First-principles data

When neutral interstitial oxygen (O$_{\mathrm{i}}$) in rhombohedral CaTiO$_{3}$ in R$\bar{3}$ (calculated in a cell of 40 atoms) is calculated with DFT-HSE06, the largest shift of a host atom is 0.866 Å. We ran DFT-PBEsol on a (100) slab of tetragonal ordered Cd$_{0.2}$Zn$_{0.8}$Se$_{0.8}$Te$_{0.2}$ in I$\bar{4}$m2 (6.2 Å thick film) and found that its electron affinity is 3.90 eV. We ran r2SCAN+rVV10 on the (110) surface of Pt4NiAu in P4/mmm (7.8 Å film) and found that its net magnetic moment is 0.32 μB per atom. We ran DFT-HSE06 on orthorhombic In$_{3}$SbTe$_{2}$ in Immm and found that its calculated band gap is 0.00 eV. We ran r2SCAN+SOC on orthorhombic TaCuGe in Pnma and found that its density of states within about 0.4 eV of the Fermi level is 0.196 states/eV per atom. We ran DFT-HSE06 on a neutral tungsten vacancy defect (Vac$_{\mathrm{W}}$) (site 2 of 2) in hexagonal Ta$_{2}$W$_{3}$C$_{5}$ in P$\bar{6}$m2 (40-atom simulation cell, with respect to the elemental phases) (remark: doubtful: it includes the strain energy of another functional's geometry) and found that its formation energy is 6.77 eV. When a neutral nitrogen antisite on the phosphorus site (N$_{\mathrm{P}}$) in tetragonal Al$_{5}$NP$_{4}$ in I$\bar{4}$ (30-atom simulation cell, with respect to the elemental phases) is calculated with BLYP+D3 (remark: doubtful: it includes the strain energy of another functional's geometry), the formation energy is -0.90 eV. When a thin (010)-oriented layer of Sr$_{2}$Zn$_{3}$O$_{5}$ (~8 Å thick, indexed on the ordered crystal's axes, outermost Zn replaced by Mg) is calculated with sX-LDA, the electron affinity is 2.37 eV. When tetragonal Ca$_{2}$NiAgC in P4/mmm is calculated with PET-OMat-S (machine-learned potential), the formation energy is -0.19 eV per atom. When the (001) surface of PuPt in Cmcm (17.0 Å film) is calculated with DFT (LDA), the net magnetic moment is 2.67 μB per atom. When a sheet of BiSbSe2Te in R3m (2 layers) is calculated with rev-vdW-DF2, the ionization potential is 5.56 eV. We ran HSE06@PBE on Ga4Se3S in Cm and found that its calculated smallest direct gap is 1.893 eV. When a (100) slab of tetragonal U$_{2}$Co$_{2}$Al in P4/mbm (14.0 Å thick film) is calculated with GAM (remark: doubtful), the work function is 2.97 eV. We ran DFT-HSE06 on a thin (110)-oriented layer of Sc$_{2}$RuSn (~9 Å thick, indexed on the ordered crystal's axes, outermost Ru replaced by Rh) and found that its calculated band gap is 0.00 eV. We ran DFT-HSE06 on a neutral mercury vacancy defect (Vac$_{\mathrm{Hg}}$) (site 2 of 3) in trigonal Cd$_{2}$Hg$_{3}$ZnSe$_{6}$ in P3m1 (36-atom simulation cell, with respect to the elemental phases) (remark: doubtful: it includes the strain energy of another functional's geometry) and found that its formation energy is 2.92 eV. When Sb substituting for Si in A15 Mo3Si in Pm-3n (1 in 8) is calculated with DFT-PBEsol, the density of states within about 0.4 eV of the Fermi level is 0.496 states/eV per atom. We ran r2SCAN+rVV10 on a (11$\bar{2}$0) slab of rhombohedral RbCrSe$_{2}$ in R$\bar{3}$m (3.8 Å thick film) and found that its work function is 3.49 eV. We ran BEEF-vdW on the (111) surface of Rh3Ga in Pm-3m (13.1 Å film) (remark: doubtful: it includes the strain energy of another functional's geometry) and found that its surface energy is 1.47 J/m². We ran WC on ZrTi5C6 in C2/m and found that its density of states within about 0.4 eV of the Fermi level is 0.166 states/eV per atom. When a substitutional arsenic impurity at the tin site (As$_{\mathrm{Sn}}$) in cubic Zr$_{3}$Sn in Pm$\bar{3}$m (sublattice concentration 1/8) is calculated with r2SCAN+SOC, the density of states within about 0.4 eV of the Fermi level is 1.059 states/eV per atom. When monoclinic Ba$_{2}$AuS$_{3}$ in C2/m is calculated with SCAN+rVV10, the density of states within about 0.4 eV of the Fermi level is 0.090 states/eV per atom. We ran vdW-DF-C09 on a (110) slab of tetragonal Sc$_{4}$ZrZn in P4/mmm (4.5 Å thick film) (remark: doubtful: it includes the strain energy of another functional's geometry) and found that its surface energy is 1.50 J/m². When a two-dimensional structure of trigonal ordered In$_{0.5}$Ga$_{0.5}$S$_{0.5}$Se$_{0.5}$ in P3m1 (1 monolayer) is calculated with DFT (LDA), the mean electron effective mass is 0.19 electron masses. We ran HSE12 on a neutral oxygen interstitial (O$_{\mathrm{i}}$) in rhombohedral Ti$_{2}$SbS in R3m (calculated in a cell of 52 atoms) and found that its density of states within about 0.4 eV of the Fermi level is 0.462 states/eV per atom.